Q: What does DFT (PBE) give for the (11-20) facet of PbAs2O6 (space group P-31m) (t_film = 10.0 Å)?
A: The IP is 7.3 eV.